Calculated properties

formula  symmetry  system  theory  result  lab value
HfO2  I41/amd  temperature: 300, grain: 20  Boltzmann equation in PET-MAD, on a structure that the potential relaxed and DFT didn't  average lattice thermal conductivity at 300 K from the Boltzmann transport equation with a machine-learned potential 13.44 W/m-K; κ_ph at 300 K along the most thermally conductive direction, from the BTE using a machine learning potential (MLP) 16.22 W/m-K; lowest directional lattice thermal conductivity at 300 K from the Boltzmann transport equation with a machine-learning interatomic potential 7.87 W/m-K; anisotropy factor κ_lat(max)/κ_lat(min) at T = 300 K from the BTE with MLIP force constants 2.06; isotropic average of κ_l at 300 K in the absence of isotopic disorder (MLFF-based Boltzmann transport calculation) 13.48 W/m-K; mean frequency-normalised phonon linewidth at 300 K from MLIP-based Boltzmann transport 1.70 %  HfO2 (monoclinic, P21/c): thermal conductivity = 1.67 W/(m K) (311 K)
Au11Ga20K  P-3m1, trigonal  (0001) slab, alternate slab termination  r²SCAN+rVV10  surface formation energy 0.7 J/m^2  -
InSb3Te6  P2_1/m, monoclinic  -  r²SCAN+rVV10  V/N 34 Å^3/atom  -
In2P2Sr  P6_3/mmc, hexagonal  start: r²SCAN, carriers: holes  G0W0@r²SCAN, with spin-orbit coupling where it matters, at 300 K  valence-band density of states mass from G₀W₀ 0.31 m0  -
N2TiW  P6_3/mmc, hexagonal  -  GGA-PBEsol  elastic shear modulus 160 GPa; Young's modulus E 415 GPa  -
Bi3LaTe6  C2/m, monoclinic  -  HSE  computed E_g^dir 1.74 eV; calculated density 6.57 g/cm3; formation energy with respect to competing phases 49 meV per atom  -
C2HfW  P6_3/mmc, hexagonal  -  r²SCAN  enthalpy of formation -0.6 eV/atom  -
SiO2 (silicon(IV) oxide)  P2_12_12_1, orthorhombic  -  GW (G0W0@r²SCAN)  computed band gap 9.6 eV  SiO2 (phase not stated): band gap = 9.0 eV (300 K)